Computed values

Ni7PtGe8 in P-1, (1-11) surface, no spin; r2SCAN meta-GGA; surface energy: 1.41 J/m²
Pd4Au3 in Immm; r2SCAN meta-GGA; shear modulus: 35 GPa; Young's modulus: 99 GPa